crystal, system, theory, remark, nearest-neighbor W–Sc distance [Å]
Sc-terminated ScSi(010) surface with one Sc atom at 4.8 Å depth replaced by W, in the c < a < b setting, rev-vdW-DF2, "run without spin, though it may be magnetic", 3.21